DFT results

With PBEsol, we obtain for a neutral Vac$_{Sc}$ center (site 1 of 2) in Sc$_{3}$AsTe$_{2}$ (C2/c, monoclinic) (36-atom cell, from the pure elements) an E$_{form}$ of 1.46 eV. Calculations on a neutral Hf$_{Ba}$ center (6-fold site) in HfBa$_{2}$S$_{4}$ (P2$_{1}$/m, monoclinic) (28-atom cell, from the pure elements) with LDA (remark: doubtful: it includes the strain energy of another functional's geometry) yield an E$_{form}$ of 4.21 eV. Calculations on a neutral F vacancy (site 4 of 4) in KSb4F13 (I-4) (36-atom cell, from the pure elements) with HSE06 yield an E$_{form}$ of 4.51 eV. With r2SCAN, we obtain for a neutral B-on-Ni antisite in Hf3Rh3Ni2B (P-62m) (27-atom cell, from the pure elements) an E$_{form}$ of 0.67 eV. Calculations on a neutral As$_{i}$ center in PtNaRbAs$_{2}$ (C2/c, monoclinic) (30-atom cell, from the pure elements) with PBEsol yield an E$_{form}$ of 0.76 eV. Calculations on a neutral Vac$_{Si}$ center in a sheet of Ti$_{2}$SiAsTe$_{2}$ (24-atom cell, from the pure elements) with HSE06 (remark: doubtful: it includes the strain energy of another functional's geometry) yield an E$_{form}$ of 0.71 eV. With r2SCAN, we obtain for a neutral Ge vacancy (site 2 of 3) in ZrFe6Ge6 (P6/mmm) (39-atom cell, from the pure elements) (remark: not the ground state; doubtful: it includes the strain energy of another functional's geometry) an E$_{form}$ of 1.35 eV. Calculations on a neutral Vac$_{Ga}$ center (next to 2 Ga, 5 Hf and 2 Zr) in Ga$_{2}$ZrHf (C2, monoclinic) (32-atom cell, from the pure elements) with PBEsol yield an E$_{form}$ of 3.13 eV.